Simulation summary

| Compound | System | Theory | Remark | Result |
|---|---|---|---|---|
| an isolated pair of neutral Ne and Te atoms | lowest electronic state found, positive if the Te end is positive | scalar-relativistic r2SCAN | - | dipole moment at a separation of 1.8 Å -2.27 D; dipole moment at a separation of 2 Å -1.68 D; dipole moment at a separation of 2.2 Å -1.36 D; dipole moment at a separation of 2.4 Å -0.93 D; dipole moment at a separation of 2.6 Å -0.61 D; dipole moment at a separation of 2.8 Å -0.39 D |
| the gas-phase dissociation SiMe2Cl → SiMeCl + CH3 | - | PBE0-D3(BJ)//ωB97X-D3(BJ) | not checked against measurements | 0 K bond dissociation energy 2.54 eV |